First-principles data

| compound | case | functional | remark | result |
|---|---|---|---|---|
| amorphous In-Ga-Zn-O (In:Ga:Zn = 3:1:2) | O atom (bonded to 2 In and 1 Ga; 3.04 Å from the defect) at an O vacancy holding one H (charge -1; as H on metal; the missing O was bonded to 4 In; nearest metals In at 1.9 Å, In at 2.0 Å, In at 2.3 Å, In at 2.3 Å and Ga at 3.5 Å) | r²SCAN | not checked against measurements; a learned potential made the glass; metals trap two of the electrons, and in HSE06 such forms are almost never as stable as charge +1; without the cell's charged background, about 0.2 eV higher per unit of positive charge; with the core hole its sign may differ | initial-state chemical shift of the O 1s binding energy from its mean in the defect-free film -0.03 eV; O 1s binding energy shift without final-state effects, relative to the same atom in the absence of the defect -0.11 eV |
| adsorbate-free Si(001)-(2×1) | reaction Ge2H6(g) → Ge2H5* + H* (dissociative adsorption; Ge2H5 goes to the Ge atom and H to the Si atom) at neighbouring atoms of two dimers in one row (bare Si and bare Ge), 2.36 nm² cell | transition-state theory on rev-vdW-DF2//r2SCAN+rVV10 | r2SCAN+rVV10 missed its lab check on barriers | log10 k (s⁻¹) for barrier crossing from the adsorbed state, 800 °C 10.4; log10 k (s⁻¹) for barrier crossing from the adsorbed state, 1000 °C 10.6 |
| elementary step Al(N(CH$_3$)$_2$)2Cl* → Al(N(CH$_3$)$_2$)2* + Cl* over the Al-terminated (110) surface of γ-TiAl | - | rev-vdW-DF2 | this method puts whole depositions too far uphill | surface reaction energy ΔE, each adsorbate in its own cell 0.32 eV |
| O_N at the 180° (21-30) domain wall in wurtzite AlN | an IDB* with a kink every 2½ cells, whose step moves those kinks, at -2% biaxial strain across the polar axis, charge +1, one defect per 81 Å² of wall | HSE06 on r2SCAN+rVV10 geometries | not checked against measurements; uncorrected for its images' field, which can attract the wall | ΔE‡ of the domain-wall step through the defect, easier direction 1.067 eV; harder-direction activation barrier for a domain-wall step across the defect 1.071 eV; overall DW propagation barrier across the defect site (easier direction) 1.401 eV; overall energy barrier for the domain wall to pass the defect, harder direction 1.448 eV |